Computed values

Compound	Symmetry	System	Method	Result
tetragonal MnAg2GeS4	I-4	spins up-up-down	rVV10	largest local spin magnetic moment μ_spin 4.110 μ_B; ΔE vs. the calculation with initially parallel spins -17.25 meV per Mn atom
orthorhombic Ga5InP3As3	Pmm2	-	hybrid DFT (HSE06)	computed Eg 1.7 eV
SrScAgTe3	P21/m	-	DFT-PBEsol	ΘD (elastic) 185.5 K
trigonal VW3S6Se2	P3m1	-	rVV10	DOS near EF (about ±0.4 eV) 0.143 states/eV per atom; spin polarisation near the Fermi level -27.66 %; G_Hill 34.15 GPa; E_VRH 85.13 GPa; single-crystal elastic constant C11 199.8 GPa; single-crystal elastic constant C12 50.10 GPa
tetragonal Cu3Ni4	I4/mmm	-	MS-B86bl	magnetic moment per atom 0.3 μB/atom
rhombohedral Tl2Cu3SeS	R3m	-	MACE-MPA-0 (machine-learned potential)	min. optical phonon freq. at Γ (imag. as negative) 28.67 1/cm
orthorhombic TlSnAgS3	Cmcm	+1.6% biaxial strain in the (001) plane	MS-B86bl	energy at which optical absorption first reaches 10 per micrometre 1.548 eV; reflectance R at λ = 589 nm 36.92 %; RI at 589 nm 3.996; RI at 193 nm 1.526; extinction coefficient k at 193 nm 1.497
tetragonal TlAuPd2	P42/mmc	-	DFT (LDA)	DOS near EF (about ±0.4 eV) 0.383 states/eV per atom